compound  symmetry  case  functional  remark  result
TiZrCaSrO₆  P4/n, no. 85  +1.2% uniaxial strain along [110]  DFT (PBE)  -  unit-cell edge length c 8.097 Å; density ρ 4.663 g cm⁻³; ⟨d_NN⟩ 2.098 Å; d_min(Sr–first shell) 2.595 Å; longest Sr–neighbour distance in the first coordination sphere 2.828 Å; mean transverse strain ε_trans -0.240 %
BST50 (BaSrTi₂O₆)  P4mm, no. 99  -1.2% uniaxial strain along [100]  DFT (PBE)  -  unit-cell edge length c 8.245 Å; density ρ 5.410 g cm⁻³; ⟨d_NN⟩ 2.068 Å; d_min(O–first shell) 1.806 Å; longest O–neighbour distance in the first coordination sphere 1.993 Å; mean transverse strain ε_trans 0.542 %
NbHfSr₂O₆  I4/m, no. 87  -2.25% biaxial strain in the (100) plane  r2SCAN meta-GGA  -  unit-cell edge length c 8.013 Å; density ρ 6.923 g cm⁻³; ⟨d_NN⟩ 2.130 Å; d_min(Hf–first shell) 2.022 Å; longest Hf–neighbour distance in the first coordination sphere 2.063 Å; lattice strain perpendicular to the (100) planes 1.959 %
ScCsRb₂F₆  I4/m, no. 87  +2.4% biaxial strain in the (110) plane  r2SCAN meta-GGA  -  unit-cell edge length c 9.938 Å; density ρ 3.664 g cm⁻³; ⟨d_NN⟩ 2.282 Å; d_min(Rb–first shell) 2.876 Å; longest Rb–neighbour distance in the first coordination sphere 2.935 Å; lattice strain perpendicular to the (110) planes -2.272 %
TiSnSr₂O₆  I4/m, no. 87  -  DFT (PBEsol)  doubtful  unit-cell edge length c 8.030 Å; average distance from the Sn site to its 6 nearest neighbors 2.054 Å
Al₅InSb₆  P31m, no. 157  -1.2% biaxial strain in the (10-10) plane  DFT (PBE)  -  unit-cell edge length c 7.219 Å; density ρ 4.426 g cm⁻³; ⟨d_NN⟩ 2.689 Å; d_min(Al–first shell) 2.662 Å; longest Al–neighbour distance in the first coordination sphere 2.705 Å; lattice strain perpendicular to the (101̄0) planes 0.810 %
CdMg2ZnTe4  P-42m  +1% uniaxial strain along [100]  DFT (PBEsol)  -  unit-cell edge length c 6.341 Å; density ρ 4.745 g cm⁻³; ⟨d_NN⟩ 2.705 Å; d_min(Te–first shell) 2.653 Å; longest Te–neighbour distance in the first coordination sphere 2.812 Å; mean transverse strain ε_trans -0.395 %
CsRb  P4/mmm  +1% biaxial strain in the (100) plane  DFT (PBE)  -  unit-cell edge length c 7.420 Å; density ρ 1.727 g cm⁻³; ⟨d_NN⟩ 5.283 Å; d_min(Rb–first shell) 5.283 Å; longest Rb–neighbour distance in the first coordination sphere 5.357 Å; lattice strain perpendicular to the (100) planes -0.399 %